Calculated properties

- SrMnGe3 [P63/mmc]: DFT-r2SCAN reflection dip wavelength λ_dip 420 nm, reflectance at the dip 51 %
- BaFe2In9 [P6/mmm, hexagonal]: DFT-r2SCAN 5p orbital population per In atom (occupied states) 2.1, centroid of the occupied In 5p PDOS (E_F = 0) -3.31 eV